Computed values

DFT-r2SCAN run on Ge1 K2 O9 Si3 (P63/m, hexagonal) finished: V/N = 13 Å³/atom
DFT-r2SCAN run on Ca3NiSi6 (R3m) finished: theoretical density = 2.82 g/cm3, DOS(EF) = 0.257 per eV per atom
DFT-r2SCAN run on Mo1 N5 Ta2 (Pnn2, orthorhombic) finished: theoretical density = 8.73 g/cm3, formation energy with respect to competing phases = 80 meV/atom, E_coh = 6.62 eV/atom
r2SCAN+rVV10 run on Hf1 Ni1 S3 (P21/m, monoclinic) finished: enthalpy of formation = -1.3 eV/atom
r2SCAN+rVV10 run on Mg5 P2 Te2 (P21/m, monoclinic) finished: net spin moment = 0.0 Bohr magnetons per atom
r2SCAN+rVV10 run on Au1 Nb1 Sb1 Te4 (Pnma, orthorhombic) finished: enthalpy of formation = -0.3 eV/atom
DFT-r2SCAN run on Os2 Sb6 Tc1 (Pnnm, orthorhombic) finished: V/N = 22 Å³/atom
r2SCAN+rVV10 run on In1 Mg4 P1 Se4 (I4/mmm, tetragonal) finished: theoretical bandgap = 0.0 eV